| compound | system | method | remark | defect formation enthalpy ΔH$_f$ [eV] |
|---|---|---|---|---|
| CaCO$_3$-IIIb | neutral missing Ca atom (8-fold site), pure-element reservoirs, 40-atom supercell | r2SCAN+D3(BJ)-ATM | doubtful: it includes the strain energy of another functional's geometry | 10.83 |